When sinoite (N2OSi2) is calculated with DFT (PBE), the calculated smallest direct gap is 5.053 eV.
We ran HSE06@PBE on the tantalum niobium oxide TaNbO5 (space group Pmc2_1) (uniaxial strain ∥ [100]: -4.5%, transverse dimensions constant) and found that its calculated smallest direct gap is 3.756 eV.
We ran DFT-LDA on the indium gallium aluminum arsenide InGa2AlAs4 (space group Cm) ([001] axis strained uniaxially by -1.5%) and found that its calculated smallest direct gap is 0.497 eV.
We ran hybrid DFT (HSE06) on rhombohedral BaO3Ti ((0001) in-plane biaxial strain of +1.5%) and found that its calculated smallest direct gap is 4.674 eV. Measurements on unstrained BaO3Ti (P4mm) find a smallest direct gap of 3.05 eV (298 K, optical absorption).
When HfO4Si (space group C2) (P = 4 GPa) is calculated with PW91, the calculated smallest direct gap is 5.413 eV.
We ran hybrid DFT (HSE06) on zinc-blende InSb (space group F-43m) (remark: doubtful: the gap is so narrow that the bands may be crossed or inverted) and found that its calculated smallest direct gap is 0.119 eV. When it is measured, the band gap is 0.17 eV (zincblende, 300 K).
When ordered Sn0.25Ge0.75O2 (space group Immm) (uniaxial strain ∥ [010]: +2.4%, transverse dimensions constant) is calculated with PBE+D3, the calculated smallest direct gap is 0.732 eV.
When AlBN2 (space group P3m1) is calculated with hybrid DFT (HSE06), the calculated smallest direct gap is 6.311 eV.